Computed values

[r2SCAN] Ag₂AuIn (I4̄m2, No. 119): absorption of a small sphere in water (400 to 700 nm) = 20 μm²/μm³, absorption of a small sphere in water (700 to 1350 nm) = 2.1 μm²/μm³
[r2SCAN] BaYZn2Ge2 (P63/mmc): absorption of a small sphere in water (400 to 700 nm) = 15 μm²/μm³, absorption of a small sphere in water (700 to 1350 nm) = 3.0 μm²/μm³